(110)-oriented silicon with hydrogen surface termination outside the reaction site, band of the Ge-Si stretch of SiH3 bonded to Ge (one mode per cell) at the reacting site before the step SiH3* → SiH* + H2(g) (at two bonded surface atoms (Ge-SiH3 and Ge-H)), cell area 1.3 nm² | rev-vdW-DF2 | harmonic vibrational frequency: 328 cm⁻¹
alpha-cristobalite SiO$_{2}$ (101) surface carrying 4.9 × 10¹⁴ single silanols/cm², loss peak (mostly the O-H stretch of weakly hydrogen-bonded OH bonded to Si) in the infrared difference spectrum (after less before, reacting groups only, field normal to the surface, 20 cm-1 line width) of the step O-Hf(C5H5)(NMe2)(OH)* + H2O → O-Hf(C5H5)(OH)2* + HNMe2 (earlier: HfCp(NMe2)3 binds at O-H and loses NMe2 as HNMe2, then H2O replaces the grafted group's NMe2 with OH, releasing HNMe2), cell area 1.6 nm² | r2SCAN+rVV10 (remark: such values missed their lab check in r2SCAN+rVV10; the product may have lower forms) | harmonic vibrational frequency: 3677 cm⁻¹